{"compound": "Fe5CoPt2", "space_group": "R-3m", "method": "DFT (r2SCAN)", "formation energy per atom [eV atom⁻¹]": -0.18}